Simulation summary

TiIrGe (space group P-6m2), +0.75% uniaxial strain along [0001] by DFT-HSE06 -> minimum optical phonon frequency ω_min at the Γ point (imaginary modes negative) 112.2 cm-1
BAl2N3 (space group Cmc21, #36) by PET-OMAD-S (machine-learned potential) -> E_form -1.30 eV per atom
MoZr2C3 (space group P3m1, #156) by PET-OMat-S (machine-learned potential) -> minimum optical phonon frequency ω_min at the Γ point (imaginary modes negative) 74.75 cm-1
HfSnO4 (space group C2/m, #12) by DFT-r2SCAN (remark: without LO-TO splitting) -> highest phonon wavenumber at q = 0 (without LO–TO splitting) 768 cm-1
RuTaO4 (space group I41md, #109) by AM05 (remark: doubtful: the smearing may have much effect on the result) -> maximum local spin moment 0.124 μB
ordered BaMg0.5Cd1.5Ge2 (space group C222, #21), -0.5% (001) biaxial strain by DFT-HSE06 -> strain energy per atom 0.324 meV atom⁻¹, mean in-plane normal stress in the tension-positive convention -0.449 GPa
CrAu3 (space group Pm-3m) by rVV10 (remark: without LO-TO splitting) -> highest phonon wavenumber at q = 0 (without LO–TO splitting) 166 cm-1
CdLaYAl (space group F-43m, #216) by DFT-r2SCAN -> computed E_gap 0.00 eV
CsMgAgSe2 (space group Cmme) by DFT-r2SCAN -> minimum optical phonon frequency ω_min at the Γ point (imaginary modes negative) 26.51 cm-1, orientationally averaged electronic relative permittivity εr,∞ 4.441, polarization-averaged long-wavelength refractive index 2.107
Sr2CdO3 (space group Imm2, #44), (001) in-plane biaxial strain of +2.4%, no out-of-plane cell relaxation by OFR2 -> computed E_gap 1.42 eV
ordered Mg0.4Hg0.2Zn0.4Te (space group R3m, #160), shear strain of +2.25% between the [0001] and [11-20] directions by PET-OMAD-S (machine-learned potential) -> strain energy per atom 0.548 meV atom⁻¹, σ_shear 0.253 GPa
AuGaSe2 (space group P-4m2, #115) by BEEF-vdW -> cell volume per atom 26.3 A^3/atom